Computed values

## intermetallic MnFe2Ni9 [P4/mmm, tetragonal], +0.8% biaxial strain parallel to (001)
PET-OMat-S (machine-learned potential) results
E(ε) − E(0): 0.980 meV atom⁻¹
⟨σ_∥⟩ (tension positive): 1.732 GPa

## ordered PbSe0.25S0.25Te0.5 [P4/mmm, tetragonal], under +4.5% shear between [001] and [110]
WC results
E(ε) − E(0): 2.902 meV atom⁻¹
shear stress τ: 0.659 GPa

## intermetallic LaNiZn2 [Cmmm, orthorhombic], +3.6% strain along [010], no Poisson relaxation
MACE-MPA-0 (machine-learned potential) results
E(ε) − E(0): 8.323 meV atom⁻¹
tension-positive uniaxial stress: 3.635 GPa

## CSi [P3m1, trigonal], +1.5% (0001) biaxial strain, out-of-plane dimension fixed
DFT (PBE) results
E(ε) − E(0): 8.291 meV atom⁻¹
⟨σ_∥⟩ (tension positive): 8.252 GPa

## intermetallic Cu15Al4 [P4/mmm, tetragonal], -2% biaxial strain parallel to (001)
r2SCAN meta-GGA results
remark: doubtful
E(ε) − E(0): 5.145 meV atom⁻¹

## ordered In0.75Ga1.25NAs [P3m1, trigonal], [1-100] axis strained uniaxially by -1.5%
PET-MAD-S 1.6 (machine-learned potential) results
E(ε) − E(0): 1.160 meV atom⁻¹
tension-positive uniaxial stress: -1.366 GPa

## Sb2Te3, 2D slab, isotropic in-plane strain of -0.5%
PBE+D3(BJ) results
E(ε) − E(0): 0.423 meV atom⁻¹
avg. in-plane σ_2D (tension > 0): -0.407 N/m

## intermetallic TiWAl4 [Amm2, orthorhombic], [001] axis strained uniaxially by -1%
MACE-MPA-0 (machine-learned potential) results
E(ε) − E(0): 0.576 meV atom⁻¹
tension-positive uniaxial stress: -1.195 GPa

## YAl3O6 (yttrium aluminum oxide) [C2/m, monoclinic], -1.2% biaxial strain parallel to (001)
r2SCAN meta-GGA results
E(ε) − E(0): 3.975 meV atom⁻¹
⟨σ_∥⟩ (tension positive): -4.440 GPa

## ReO3-type O3W, -1.6% biaxial strain parallel to (111)
PET-OMAD-S (machine-learned potential) results
E(ε) − E(0): 6.452 meV atom⁻¹
⟨σ_∥⟩ (tension positive): -4.652 GPa

## BaF6Te [Fdd2, orthorhombic], [010] axis strained uniaxially by +2%
DFT (PBEsol) results
E(ε) − E(0): 0.785 meV atom⁻¹
tension-positive uniaxial stress: 1.095 GPa

## ordered Hf0.5Zr0.5O2 [P-4m2, tetragonal], +2% (001) biaxial strain, out-of-plane dimension fixed
WC results
E(ε) − E(0): 16.46 meV atom⁻¹
⟨σ_∥⟩ (tension positive): 11.47 GPa

## intermetallic Pt3Ag [Cmmm, orthorhombic], [001] axis strained uniaxially by -1.5%
PET-OMat-S (machine-learned potential) results
E(ε) − E(0): 2.775 meV atom⁻¹
tension-positive uniaxial stress: -3.914 GPa

## HfWN2 [P-6], +2.4% biaxial strain in the (0001) plane, other dimensions held
DFT (PBE) results
remark: doubtful
E(ε) − E(0): 26.64 meV atom⁻¹

## ordered Zr0.5Ti0.5N [P4/mmm, tetragonal], +0.5% biaxial strain parallel to (110)
SevenNet-l3i5 (machine-learned potential) results
E(ε) − E(0): 0.996 meV atom⁻¹
⟨σ_∥⟩ (tension positive): 2.844 GPa

## Se [P3_121, trigonal], -1.5% biaxial strain parallel to (0001)
PBEsol+D3(BJ) results
E(ε) − E(0): 2.273 meV atom⁻¹
⟨σ_∥⟩ (tension positive): -0.865 GPa

## La2FeCoSi2 (lanthanum iron cobalt silicide) [P-4m2, tetragonal], -0.75% biaxial strain parallel to (001)
PET-OMat-S (machine-learned potential) results
E(ε) − E(0): 1.552 meV atom⁻¹
⟨σ_∥⟩ (tension positive): -1.697 GPa

## GeSi7 [P-43m], -2.25% biaxial strain in the (001) plane
Tersoff (force field) results
E(ε) − E(0): 9.704 meV atom⁻¹
⟨σ_∥⟩ (tension positive): -3.384 GPa

## ordered Sn0.25Si0.75O2 [Cmmm, orthorhombic], +2% (001) biaxial strain, out-of-plane dimension fixed
PET-OMat-S (machine-learned potential) results
E(ε) − E(0): 10.03 meV atom⁻¹
⟨σ_∥⟩ (tension positive): 8.195 GPa

## ScInO3 (scandium indium oxide) [R32, rhombohedral], -4.5% (0001) biaxial strain, out-of-plane dimension fixed
MACE-MPA-0 (machine-learned potential) results
E(ε) − E(0): 71.07 meV atom⁻¹
⟨σ_∥⟩ (tension positive): -22.09 GPa

## TiNbGe2 (titanium niobium germanide) [Cmmm, orthorhombic], under +1.2% shear between [010] and [001]
PET-OMat-S (machine-learned potential) results
E(ε) − E(0): 0.201 meV atom⁻¹
shear stress τ: 0.258 GPa

## TiVC2 (titanium vanadium carbide) [R-3m, rhombohedral], -2% biaxial strain parallel to (11-20)
GFN1-xTB (tight binding) results
E(ε) − E(0): 9.891 meV atom⁻¹
⟨σ_∥⟩ (tension positive): -8.911 GPa

## WReO6 (tungsten rhenium oxide) [P4/mmm, tetragonal], +3% (110) biaxial strain, out-of-plane dimension fixed
PET-MAD-S 1.6 (machine-learned potential) results
E(ε) − E(0): 38.62 meV atom⁻¹
⟨σ_∥⟩ (tension positive): 14.53 GPa

## 1T-HfSe2 [P-3m1], +0.8% biaxial strain in the (0001) plane
PBE+D3(BJ) results
E(ε) − E(0): 1.287 meV atom⁻¹
⟨σ_∥⟩ (tension positive): 1.101 GPa

## wurtzite CdTe [P63mc], -0.5% uniaxial strain along [0001]
PBE+D3(BJ) results
E(ε) − E(0): 0.137 meV atom⁻¹
tension-positive uniaxial stress: -0.254 GPa

## ordered Hf0.5Ti0.5Ge [Pmma, orthorhombic], -3.6% strain along [001], no Poisson relaxation
PET-MAD-S 1.6 (machine-learned potential) results
E(ε) − E(0): 10.12 meV atom⁻¹
tension-positive uniaxial stress: -5.274 GPa

## 15R-SZn, under +1.12% shear between [1-100] and [0001]
Stillinger-Weber (force field) results
E(ε) − E(0): 0.159 meV atom⁻¹
shear stress τ: 0.234 GPa

## Li4CaCdGe2 (lithium calcium cadmium germanide) [R-3m, rhombohedral], +2% biaxial strain parallel to (0001)
SevenNet-0 (machine-learned potential) results
E(ε) − E(0): 3.140 meV atom⁻¹
⟨σ_∥⟩ (tension positive): 1.348 GPa

## ThCr2Si2-type As2BaFe2, +2.4% biaxial strain parallel to (001)
MACE-MPA-0 (machine-learned potential) results
E(ε) − E(0): 5.653 meV atom⁻¹
⟨σ_∥⟩ (tension positive): 1.989 GPa

## AsBrZr, 2D slab, isotropic in-plane strain of +4%
DFT (PBE) results
E(ε) − E(0): 23.27 meV atom⁻¹
avg. in-plane σ_2D (tension > 0): 2.084 N/m

## Ta2O5 (tantalum oxide) [Pmmn, orthorhombic], [001] axis strained uniaxially by -3%
PET-OMAD-S (machine-learned potential) results
remark: doubtful
E(ε) − E(0): 27.81 meV atom⁻¹
tension-positive uniaxial stress: -20.20 GPa

## ordered Sn1.5Ge0.5SiN4 [Pm, monoclinic], -3.6% biaxial strain parallel to (001)
DFT (PBEsol) results
E(ε) − E(0): 21.96 meV atom⁻¹
⟨σ_∥⟩ (tension positive): -7.466 GPa